compound & case & method & remark & result \\
\hline
an interstitial O2 molecule in amorphous In-Ga-Zn oxide (In:Ga:Zn = 1:3:6) & at a site beside a void where it rests at charge 0 as a triplet O2 molecule, with O bonded to Zn at 2.32 Å, and O bonded to no metal & DFT-HSE06 & a learned potential made the glass; not checked against measurements, and a related check on crystals missed; one site in one model; includes a lasting rearrangement of the glass & transition level ε(0/-2) measured down from the CBM 0.95 eV; transition level ε(-1/-2) measured down from the CBM 0.72 eV \\
H atom transfer from adsorbed CH$_3$CHCH$_3$ to the Si-terminated NiSi$_2$(111) surface, leaving CH$_3$CCH$_3$* & - & harmonic transition-state theory on optB88-vdW//rev-vdW-DF2 & the same calculation in rev-vdW-DF2 missed its lab check on barriers & log10 of the forward rate coefficient in s⁻¹ at 200 °C -5.1; log10 of the forward rate coefficient in s⁻¹ at 300 °C -2.0; log10 of the forward rate coefficient in s⁻¹ at 400 °C 0.2; log₁₀(k_−1/s⁻¹), reverse step, per site with θ = 1 for each reacting adsorbate, T = 300 °C 7.1 \\